{"formula": "reaction Ru(EtCp)* → Ru* + (EtCp)* on Ru(10-11)", "xc": "optB88-vdW//rev-vdW-DF2", "remark": "the same calculation in rev-vdW-DF2 missed its lab check; an earlier saddle may be higher; only an estimate, as no saddle converged", "transition-state energy relative to the adsorbed reactant [eV]": 1.15}
{"formula": "rhombohedral ZnInGaO4", "sg": "R3m", "case": "vacancy on the O sublattice, 1 × 10²⁰ cm⁻³ defects of charge +2 on oxygen sites surrounded by 1 Ga and 3 In, ordered structural model, phonon scattering by carriers ignored", "xc": "PBEsol (partly with r2SCAN force constants) + T-matrix and Boltzmann transport", "remark": "the same calculation in r2SCAN missed its lab check on dopants that give free carriers; the defect's scattering is probably a little low; the real, disordered material conducts heat much less well; a lower structure may have been missed; this charge state may not be the stable one", "in-plane (⊥ c) lattice thermal conductivity at room temperature [W/(m·K)]": 21.2, "lattice thermal conductivity along the c axis at room temperature [W/(m·K)]": 16.0}